Computed values

When the initial uptake of MoO2Cl2 after the inhibitor butanal (100 Pa; a full layer wherever it stays) on clean Mo(110) surface versus an a-TiO2 surface with 4.1 OH groups per nm² (precursor pressure at the surface 10 Pa) is calculated with transition-state theory on r2SCAN+rVV10 (no better than guessing on published processes) (remark: this method missed its lab check on sticking probabilities; first steps on ideal surfaces, not a film's selectivity; one patch of a glass that a learned potential made; this approach missed its lab check on selectivity; uptake on Mo(110) is rough; uptake on TiO2 is rough), the base-10 logarithm of the uptake rate on Mo(110) relative to TiO2 at 250 °C is -10.8, the base-10 logarithm of the uptake rate on Mo(110) relative to TiO2 at 400 °C is -9.4 and the base-10 logarithm of the uptake rate on Mo(110) relative to TiO2 at 550 °C is -8.4. When Al,Ge-codoped t-HfO2 (P42/nmc) with 12.5% Al and 6.25% Ge on the cation sublattice and 3.12% of O sites vacant for charge compensation (fully relaxed Hf26Al4Ge2O62 supercell, one special quasi-random structure) is calculated with r2SCAN+rVV10 (remark: this method missed its lab check; the polar phase is strongly distorted; the tetragonal cell is distorted, and is tetragonal only on average), the E − E_Pca2_1 is -77.3 meV per formula unit. We ran rev-vdW-DF2 on BH2Cl adsorbed on Ru(0001) and found that its minimum adsorbate–surface B–Ru distance is 2.16 angstrom, its minimum adsorbate–surface H–Ru distance is 1.79 angstrom, its minimum adsorbate–surface Cl–Ru distance is 2.50 angstrom, its B–H bond length in the adsorbate is 1.34 angstrom and its B–Cl bond length in the adsorbate is 1.87 angstrom. When a C atom (in C2H2; bonded to H and C, and to Si of the surface; one of 2 alike) of reacted C2H2 (inserted into a surface Si-Si bond) on (2×1)-reconstructed Si(100) surface with each dimer atom capped by one H (0.85 nm⁻² coverage) is calculated with PBEsol ΔSCF on r2SCAN+rVV10 geometries (remark: not checked against measurements; other products may be lower; less sure, as electrons probably drifted into a level that the hole pulls down), the ΔEB(C 1s) relative to gas-phase C2H2 (C bonded to H and C) is -2.93 eV. When TiO2 in the rutile structure ((110) film strained 50% of the way to the lattice of MoO2, space group Imma, the ideal rutile cell's axes a ≤ b) is calculated with LDA (remark: the same calculation in PBEsol on the r2SCAN+rVV10 structure missed its lab check), the ε∞,aa is 6.94, the ε∞ (E ∥ b) is 6.94 and the ε^∞_cc is 8.65. When an O atom (bonded to 2 In and 2 Zn; 3.06 Å from the defect) at an O vacancy (charge 0; the missing O was bonded to 2 In and 1 Zn; nearest metals Zn at 1.7 Å, In at 1.7 Å, In at 2.1 Å, In at 3.2 Å and In at 3.4 Å) in amorphous In-Zn oxide (In:Zn = 1:1) is calculated with r2SCAN (remark: such values missed their lab check; a learned potential made the glass), the ¹⁷O QCC (C_Q) is -1.45 MHz and the EFG asymmetry parameter η is 0.65. We ran RPBE//r2SCAN+rVV10 on the reaction H* + H* → H2(g) (recombinative desorption) at neighbouring atoms of two dimers in one row (Ge-H and Ge-H) on otherwise clean Ge(001)-2×1 in which the first atom's dimer partner is one P atom (surface supercell of 2.56 nm²) (remark: r2SCAN+rVV10 missed its lab check on barriers) and found that its Ea is 1.39 eV and its reverse activation energy from the adsorbed products is 0.49 eV. When one H2O molecule in fluorosilicate glass (SiOF) with 7% F (modelled as Si36F8O68) (at one cell's lowest site, centred 3.23 Å from the nearest atom of the undisturbed glass, closest contact H to F 2.33 Å, at rest) is calculated with r2SCAN+rVV10 (remark: the glass is a bond-switching model), the harmonic wavenumber ν̃ of the highest-frequency guest mode in a rigid glass matrix is 3830 cm^-1, the 2nd highest guest harmonic frequency in the frozen-host approximation is 3740 cm^-1, the harmonic vibrational frequency of the guest's 3rd highest mode with the glass atoms frozen is 1630 cm^-1, the harmonic wavenumber ν̃ of the 4th highest guest mode in a rigid glass matrix is 330 cm^-1, the harmonic wavenumber ν̃ of the 5th highest guest mode in a rigid glass matrix is 300 cm^-1 and the harmonic wavenumber ν̃ of the 6th highest guest mode in a rigid glass matrix is 210 cm^-1.